Computed values

InGaZnO₄ (amorphous, low density, 5.53 g/cm³), O atom (bonded to 2 Ga and 1 Zn at 1.83 to 1.97 Å), non-defective cell, melt-quench realization 2; HSE06 on r2SCAN geometries (remark: such values missed their lab check; a learned potential made the glass); quadrupole coupling C_Q of ¹⁷O: 5.77 MHz